Ge(110) with a full layer of F, one on each top Ge atom, etch step (*Ge)GeF3 + Br(g) → *Ge• + GeBrF3(g) (Br• breaking the last Ge-Ge back bond; once the site has reacted with 2 F2), 1.36 nm^2 surface supercell | rev-vdW-DF2//r2SCAN+rVV10 (remark: not checked against measurements; other bonds change too) | desorption energy of the volatile product: 0.40 eV
bare rutile GeO2(110), etch step *Ge + *OH + HCl(g) → *Ge-Cl + H2O(g) (HCl turning OH into H2O; once the site has reacted with 1 HCl), 1.07 nm² cell | RPBE//r2SCAN+rVV10 (remark: not checked against measurements; a better way to the gas may need less; sensitive to the slab's thickness) | desorption energy E_des of the volatile product: 1.16 eV
silanol-terminated SiO2(101) in the α-cristobalite structure, αOH = 4.9 OH/nm² (single silanols only), reaction O-H* + Cr(acac)3 → O-Cr(acac)2* + Hacac (first ligand exchange), periodic surface cell, 1.63 nm² | rev-vdW-DF2//r2SCAN+rVV10 (remark: not checked against measurements) | desorption energy of the gas-phase product: 1.21 eV
hydrogen-terminated Si(001)-2×1 surface, in-plane strain −1.5% (positive = tensile), reaction H* + H* → H2(g) (recombinative desorption; both atoms leave one Si atom) with both atoms from the first of two neighbouring top atoms that aren't dimerised (SiH-H and SiH-H), periodic surface cell, 2.29 nm² | rev-vdW-DF2//r2SCAN+rVV10 (remark: not checked against measurements; includes a rearrangement after desorption) | desorption energy of the gas-phase product: -0.25 eV
a-Ta2O5 surface, OH coverage 4.7 nm⁻², reaction O-H* + O-TaCl4* → (O)2TaCl3* + HCl (later ligand exchange; following O-H* + TaCl5 → O-TaCl4* + HCl; the grafted Ta is bonded to one O of the surface; one surface proton has also moved), periodic surface cell, 1.27 nm² | ωB97M-V//r2SCAN+rVV10 (remark: not checked against measurements; includes a rearrangement after desorption; may be largely strain; one patch of a glass that a learned potential made) | desorption energy of the gas-phase product: -0.02 eV
clean β-Mo2N(001) surface, etch step *Mo + *NH2 + HF(g) → *Mo-F + NH3(g) (HF turning NH2 into NH3; once the site has reacted with 2 HF), 1.44 nm^2 surface supercell | rev-vdW-DF2//r2SCAN+rVV10 (remark: not checked against measurements; a better way to the gas may need less; its electronic state is in doubt; r2SCAN+rVV10's magnetism here may be an artefact; the surface is metastable, as it has a lower form) | desorption energy of the volatile product: 1.79 eV
chlorinated α-Al2O3(0001) (5.1 nm⁻² terminal Cl, 5.1 nm⁻² bridging OH), reaction O-H* + ZrCl4 → O-ZrCl3* + HCl (first ligand exchange), slab area 1.37 nm² per cell | rev-vdW-DF2//r2SCAN+rVV10 (remark: not checked against measurements; includes a rearrangement after desorption) | E_des of the gas-phase product: -0.29 eV
β-Si3N4(0001) with 6.0 NH2 and 6.0 NH per nm², etch step (*N)2SiF2 + HF(g) + HF(g) → (*N)SiF3 + *NH + HF(g) (HF breaking the Si-N back bond, with a second HF as the proton's relay; once the site has reacted with 1 HF; the site also has a dative bond to *NH2), 1.50 nm² cell | ωB97M-V//r2SCAN+rVV10 (remark: not checked against measurements; a better way to the gas may need less) | desorption energy of the volatile product: 0.51 eV
(100) facet of δ-ZnCl2, ligand transfer Cl* + Sn(acac)2 → acac* + SnCl(acac), which hands acac to a top Zn atom (originally bonded to 4 Cl), 1.82 nm^2 surface supercell | r2SCAN+rVV10 (remark: not checked against measurements; includes a rearrangement after desorption; the product has a lower form) | desorption energy of the volatile product: -0.10 eV
amorphous AlOF, ligand transfer F* + BBr3 → Br* + BFBr2, which hands Br to a top Al atom (originally bonded to 4 F and 2 O), 1.39 nm² cell | rev-vdW-DF2//r2SCAN+rVV10 (remark: not checked against measurements; includes a rearrangement after desorption; one site of one small amorphous model; the starting site has a lower form) | desorption energy of the volatile product: -0.49 eV
hydroxylated β-Ga2O3(010), with 5.8 terminal OH and 5.8 bridging OH per nm², etch step *Ga + *OH + HBr(g) → *Ga-Br + H2O(g) (HBr turning OH into H2O), 1.37 nm² cell | r2SCAN+rVV10 (remark: not checked against measurements; a better way to the gas may need less) | desorption energy E_des of the volatile product: 1.41 eV